First-principles data

A H interstitial defect in ordered Mg₀.₅Cd₀.₅Te (P3m1, no. 156) (at the allowed chemical potentials that minimize its formation energy) was studied in r2SCAN+rVV10 with HSE06 band edges, where its midgap formation energy equals 1.96 eV.
Within r2SCAN with HSE06 band edges, a substitutional Cl impurity at the O site in Ca₂(Se₂O₅)(SeO₃) (P1̄, no. 2) (most favourable growth environment for this defect, position 2i, (x, y, z) = (0.25, 0.07, 0.96)) is found to have a midgap formation energy of 2.04 eV.
Within r2SCAN+rVV10 with HSE06 band edges, a substitutional F impurity at the Se site in W₃Te₂Se₄ (P6̄m2, no. 187) (2g (0, 0, 0.41), in the defect's most favourable growth limit) is found to have a midgap formation energy of 2.09 eV.
A substitutional Li impurity at the Sr site in Ba₂SrTeO₆ (R3̄, no. 148) (at the allowed chemical potentials that minimize its formation energy) was studied in r2SCAN with HSE06 band edges, where its midgap formation energy equals -0.41 eV.